Calculated properties

At the mBEEF level, AgBS2 (R3c) shows a photon energy at which the absorption coefficient reaches 10 μm⁻¹ of 2.736 eV, a 589 nm reflectivity of 20.34 %, a 589 nm refractive index of 2.643, a k at 589 nm of 0.003, a 193 nm refractive index of 2.291 and a k at 193 nm of 1.090.
According to r²SCAN, Mg2GaAlIn2O8 (Cm) has a photon energy at which the absorption coefficient reaches 10 μm⁻¹ of 4.326 eV, a 589 nm reflectivity of 9.722 %, a 589 nm refractive index of 1.906, a k at 589 nm of 0.000, a 193 nm refractive index of 2.111 and a k at 193 nm of 0.426.
At the GGA-PBEsol level, pyrochlore Lu2Zr2O7 (Fd-3m) shows a photon energy at which the absorption coefficient reaches 10 μm⁻¹ of 4.391 eV, a 589 nm reflectivity of 15.70 %, a 589 nm refractive index of 2.313, a k at 589 nm of 0.000, a 193 nm refractive index of 2.734 and a k at 193 nm of 1.141.
According to r²SCAN, the point defect V_S^× in NaMgSO4F (C2/c) (32-atom cell) has a photon energy at which the absorption coefficient reaches 10 μm⁻¹ of 2.555 eV, a 589 nm reflectivity of 11.75 %, a 589 nm refractive index of 2.028, a k at 589 nm of 0.154, a 193 nm refractive index of 1.452 and a k at 193 nm of 0.027.
According to r²SCAN, CuAgB2C8N8 (F-43m) has a photon energy at which the absorption coefficient reaches 10 μm⁻¹ of 3.382 eV, a 589 nm reflectivity of 8.666 %, a 589 nm refractive index of 1.834, a k at 589 nm of 0.000, a 193 nm refractive index of 1.462 and a k at 193 nm of 0.099.
At the r²SCAN level, Cu2ZnGa2Se2S3 (Cm) shows a photon energy at which the absorption coefficient reaches 10 μm⁻¹ of 2.358 eV, a 589 nm reflectivity of 26.08 %, a 589 nm refractive index of 3.044, a k at 589 nm of 0.345, a 193 nm refractive index of 2.567 and a k at 193 nm of 1.979.
According to GGA-PBEsol, delafossite AgAlO2 (R-3m) has a photon energy at which the absorption coefficient reaches 10 μm⁻¹ of 2.852 eV, a 589 nm reflectivity of 21.67 %, a 589 nm refractive index of 2.742, a k at 589 nm of 0.000, a 193 nm refractive index of 0.910 and a k at 193 nm of 0.859.
According to TASK, SnGe2Si5 (I-42m) has a photon energy at which the absorption coefficient reaches 10 μm⁻¹ of 2.671 eV, a 589 nm reflectivity of 34.91 %, a 589 nm refractive index of 3.888, a k at 589 nm of 0.033, a 193 nm refractive index of 1.140 and a k at 193 nm of 2.819.
At the LAK level, the point defect V_O^× in low cristobalite (silica) (24-atom cell) shows a photon energy at which the absorption coefficient reaches 10 μm⁻¹ of 6.776 eV, a 589 nm reflectivity of 4.097 %, a 589 nm refractive index of 1.508, a k at 589 nm of 0.000, a 193 nm refractive index of 1.743 and a k at 193 nm of 0.114.
According to GGA-PBEsol, the point defect Ge_Be in β-beryllium oxide (1 in 16) has a photon energy at which the absorption coefficient reaches 10 μm⁻¹ of 3.713 eV, a 589 nm reflectivity of 10.02 %, a 589 nm refractive index of 1.926, a k at 589 nm of 0.000, a 193 nm refractive index of 2.113 and a k at 193 nm of 0.032.
At the HSE level, LuGaO3 (R-3c) shows a photon energy at which the absorption coefficient reaches 10 μm⁻¹ of 6.537 eV, a 589 nm reflectivity of 12.05 %, a 589 nm refractive index of 2.063, a k at 589 nm of 0.000, a 193 nm refractive index of 2.576 and a k at 193 nm of 0.123.
At the HSEsol level, Ir4Bi3SbSe4 (R3) shows a photon energy at which the absorption coefficient reaches 10 μm⁻¹ of 1.815 eV, a 589 nm reflectivity of 50.90 %, a 589 nm refractive index of 5.701, a k at 589 nm of 1.241, a 193 nm refractive index of 1.709 and a k at 193 nm of 2.390.
At the GGA-PBEsol level, scandium tantalate (Pnc2) shows a photon energy at which the absorption coefficient reaches 10 μm⁻¹ of 4.157 eV, a 589 nm reflectivity of 17.60 %, a 589 nm refractive index of 2.446, a k at 589 nm of 0.000, a 193 nm refractive index of 1.991 and a k at 193 nm of 1.722.
According to r2SCAN+D3(BJ), Ga4TeSeS2 (Cm) has a photon energy at which the absorption coefficient reaches 10 μm⁻¹ of 3.028 eV, a 589 nm reflectivity of 25.55 %, a 589 nm refractive index of 3.042, a k at 589 nm of 0.079, a 193 nm refractive index of 2.033 and a k at 193 nm of 2.374.
At the HSE level, TlLaInCuCl6 (R3) shows a photon energy at which the absorption coefficient reaches 10 μm⁻¹ of 3.723 eV, a 589 nm reflectivity of 13.04 %, a 589 nm refractive index of 2.131, a k at 589 nm of 0.000, a 193 nm refractive index of 2.561 and a k at 193 nm of 0.731.
At the HSE level, Ba4SnS5 (I4/m) shows a photon energy at which the absorption coefficient reaches 10 μm⁻¹ of 2.252 eV, a 589 nm refractive index of 2.946, a 193 nm refractive index of 2.047 and a k at 193 nm of 1.011.